{"compound": "α-cristobalite SiO₂(101) surface with 4.9 single silanol groups/nm²", "system": "reaction O-H* + Ta(OMe)5 → O-Ta(OMe)4* + MeOH (first ligand exchange), A_cell = 1.63 nm²", "method": "HSE06-D3(BJ)//r2SCAN+rVV10", "remark": "r2SCAN+rVV10 missed its lab check on barriers", "E(TS) − E(adsorbed reactants) [eV]": 0.04, "transition-state energy relative to the separated reactants [eV]": -1.37, "E(TS) − E(adsorbed products) [eV]": 0.55, "overall barrier Eb (biggest climb from any state to a downstream state, up to and including desorption) [eV]": 0.91}